We ran HSEsol on the (110) surface of TaCo8 [I4/mmm] (10.6 Å film) (remark: doubtful: it includes the strain energy of another functional's geometry) and found that its surface energy γ is 1.90 J m-2.